Computed values

compound, system, method, remark, result
"hydroxylated monoclinic HfO₂(-111) surface (2.3 terminal OH/nm², 2.3 bridging OH/nm²)", "O atom (bonded to C and Si, and to Hf of the surface; one of 2 alike) of intact adsorbed Si(nPr)(OMe)3, coverage 0.76 per nm²", PBEsol ΔSCF on r2SCAN+rVV10 geometries, "its lab check passed, but had no case like this", "O 1s BE (vs. E_vac of the adsorbate-free surface, one-point calibration to experiment) 537.10 eV; ΔBE(O 1s) vs. the substrate peak 1.75 eV"
amorphous Al₂O₃ bearing 7.2 OH groups per square nanometer, "surface O atom (bonded to 3 Al; accepting an H bond from O; 3.0 Å below the adsorbate-free surface's top heavy atom) beside intact adsorbed BF3, coverage 0.90 per nm²", PBEsol ΔSCF on r2SCAN+rVV10 geometries, "its lab check passed, but had no case like this; one small patch, and a learned potential made the glass; the surface is metastable, as it has a lower form; a bond of the surface opens", "O 1s BE (vs. E_vac of the adsorbate-free surface, one-point calibration to experiment) 536.07 eV; ΔBE(O 1s) vs. the substrate peak 0.03 eV"
bare NiAl(110), "O atom (in C5O5W; bonded to C; one of 4 alike) of reacted W(CO)6 (split into C5O5W (on Al and Ni) and CO (on Ni)), coverage 1.08 per nm²", r2SCAN ΔSCF on r2SCAN+rVV10 geometries, "its lab check passed, but had no case like this; other products may be lower", O 1s XPS peak position on a Fermi-referenced binding-energy scale calibrated with one measured line 532.42 eV
"dried amorphous SiO₂ surface with strained, exposed Si and a free OH density of 1.4 nm⁻²", "O atom (bonded to H and C, and to Si of the surface) of intact adsorbed iPrOH, coverage 0.69 per nm²", HSE06 ΔSCF on r2SCAN+rVV10 geometries, "its lab check passed, but had no case like this; one small patch, and a learned potential made the glass; the surface is metastable, as it has a lower form; at best metastable, as a reacted form is lower", "O 1s BE (vs. E_vac of the adsorbate-free surface, one-point calibration to experiment) 541.07 eV; ΔBE(O 1s) vs. the substrate peak 2.91 eV"
clean RuAl(110) surface, "O atom (in OH; bonded to H, and to Al and 2 Ru of the surface; one of 2 alike) of reacted H2O2 (split into 2 × OH (on Al and Ru)), coverage 1.00 per nm²", r2SCAN ΔSCF on r2SCAN+rVV10 geometries, "its lab check passed, but had no case like this; other products may be lower", O 1s XPS peak position on a Fermi-referenced binding-energy scale calibrated with one measured line 532.29 eV
pristine Cu(100), "O atom (in O2; bonded to O, and to 2 Cu of the surface; one of 2 alike) of reacted O3 (split into O (on Cu) and O2 (on Cu)), coverage 0.99 per nm²", r2SCAN ΔSCF on r2SCAN+rVV10 geometries, other products may be lower, O 1s XPS peak position on a Fermi-referenced binding-energy scale calibrated with one measured line 530.27 eV
hydroxylated hexagonal La₂O₃(0001) with a surface OH concentration of 10.0 × 10¹⁴ cm⁻², "surface O atom (bonded to H and 3 La, and to Hf of the adsorbate; donating an H bond to N; 0.1 Å below the adsorbate-free surface's top heavy atom) beside the adsorbed product of the step O-H* + Hf(NMe2)4 → O-Hf(NMe2)3* + HNMe2, coverage 0.83 per nm²", PBEsol ΔSCF on r2SCAN+rVV10 geometries, "its lab check passed, but had no case like this; one of several forms of this termination; the surface is metastable, as it has a lower form; the product may have lower forms; a little less sure, as it converged slowly", "O 1s BE (vs. E_vac of the adsorbate-free surface, one-point calibration to experiment) 534.18 eV"
bare monoclinic ZrO2(-111), "O atom (in HO2; bonded to H and O, and to Zr of the surface) of reacted H2O2 (split into HO2 (on Zr) and H (on O)), coverage 0.75 per nm²", r2SCAN ΔSCF on r2SCAN+rVV10 geometries, "its lab check passed, but had no case like this; other products may be lower; less sure, as electrons probably drifted into a level that the hole pulls down", "O 1s BE (vs. E_vac of the adsorbate-free surface, one-point calibration to experiment) 538.53 eV; ΔBE(O 1s) vs. the substrate peak 3.38 eV; O 1s core-level shift from the substrate line (final-state part only) 0.90 eV"
bare non-crystalline InGaZnO₄, "surface O atom (bonded to Ga and In, and to Ga of the adsorbate; 0.2 Å below the adsorbate-free surface's top heavy atom) beside reacted GaMe3 (split into C2H6Ga (on O) and CH3 (on Ga)), coverage 0.86 per nm²", HSE06 ΔSCF on r2SCAN+rVV10 geometries, "its lab check passed, but had no case like this; one small patch, and a learned potential made the glass; other products may be lower", "O 1s BE (vs. E_vac of the adsorbate-free surface, one-point calibration to experiment) 536.91 eV; ΔBE(O 1s) vs. the substrate peak 0.86 eV"
bare Mo(110), "O atom (in C6H5CoO; bonded to C, and to 2 Mo of the surface) of the adsorbed product of the step CoCp(CO)2 → Co(C5H5)(CO)* + CO*, coverage 0.89 per nm²", PBEsol ΔSCF on r2SCAN+rVV10 geometries, "its lab check passed, but had no case like this; the product may have lower forms", O 1s XPS peak position on a Fermi-referenced binding-energy scale calibrated with one measured line 531.39 eV
model structure 2 for the SiO₂-on-Si(110) system, mean line of the regular O atoms inside the amorphous SiO2 in a stack, PBEsol ΔSCF on HSE06 geometries, one small model of the interface, "O 1s BE (vs. Si VBM, calibrated to one measured peak) 532.66 eV"
Ru(0001)-(2×2) with 0.25 ML of O in hcp sites, "O atom (in O2Ru; bonded to Ru, and to Ru of the surface) of reacted RuO4 (split into O2Ru (on Ru) and 2 × O (on Ru)), coverage 0.99 per nm²", r2SCAN ΔSCF on r2SCAN+rVV10 geometries, "its lab check passed, but had no case like this; other products may be lower", O 1s XPS peak position on a Fermi-referenced binding-energy scale calibrated with one measured line 529.81 eV
amorphous HfO2 between W(110) electrodes with 6.2 more O per nm², O atom (bonded to 4 Hf at 2.09 to 2.26 Å; 3.6 Å into the amorphous HfO2 from the electrode's outer plane) in a stack, PBEsol ΔSCF on r2SCAN geometries, "atoms' shifts narrowly missed their lab check; one small model of the interface; the stack has a lower, rebuilt form; the oxide's binding energies are probably too high", Fermi-level-referenced O 1s binding energy (calibrated with one measured line) 531.29 eV
clean MgO(100) surface, "surface O atom (bonded to 4 Mg, and to Si of the adsorbate; 0.3 Å above the adsorbate-free surface's top heavy atom) beside reacted trisilylamine (rearranged), coverage 0.71 per nm²", r2SCAN ΔSCF on r2SCAN+rVV10 geometries, "its lab check passed, but had no case like this; other products may be lower", "O 1s BE (vs. E_vac of the adsorbate-free surface, one-point calibration to experiment) 535.76 eV; ΔBE(O 1s) vs. the substrate peak 1.89 eV; initial-state O 1s chemical shift referenced to the substrate signal 1.87 eV; O 1s core-level shift from the substrate line (final-state part only) 0.02 eV"
"bare Si(100), with buckled dimers (p(2×2))", "O atom (in ClMoO2; bonded to Mo, and to Si of the surface) of the adsorbed product of the step MoO2Cl2 → MoO2Cl* + Cl*, coverage 0.85 per nm²", PBEsol ΔSCF on r2SCAN+rVV10 geometries, "its lab check passed, but had no case like this; the product may have lower forms; less sure, as electrons probably drifted into a level that the hole pulls down", "O 1s BE (vs. E_vac of the adsorbate-free surface, one-point calibration to experiment) 535.92 eV"
"Ir(111), with a quarter layer of O in fcc hollows (2×2)", "O atom (bonded to H and C, and to Ir of the surface) of intact adsorbed CF3COOH, coverage 0.98 per nm²", r2SCAN ΔSCF on r2SCAN+rVV10 geometries, "its lab check passed, but had no case like this; at best metastable, as a reacted form is lower; a bond of the surface opens", O 1s XPS peak position on a Fermi-referenced binding-energy scale calibrated with one measured line 531.44 eV
clean TiN(100) surface, "O atom (bonded to H and C; donating an H bond to N) of intact adsorbed acetic acid, coverage 0.86 per nm²", RPBE ΔSCF on r2SCAN+rVV10 geometries, "its lab check passed, but had no case like this; the hole is probably overscreened in this small cell", O 1s XPS peak position on a Fermi-referenced binding-energy scale calibrated with one measured line 533.60 eV
bare r-TiO₂(110) (rutile phase), "surface O atom (bonded to 2 Ti, and to Hf of the adsorbate; level with the adsorbate-free surface's top heavy atom; one of 2 alike) beside the adsorbed product of the step HfCl4 → HfCl3* + Cl*, coverage 0.87 per nm²", HSE06 ΔSCF on r2SCAN+rVV10 geometries, "its lab check passed, but had no case like this; the product may have lower forms", "O 1s BE (vs. E_vac of the adsorbate-free surface, one-point calibration to experiment) 536.02 eV; ΔBE(O 1s) vs. the substrate peak -0.12 eV"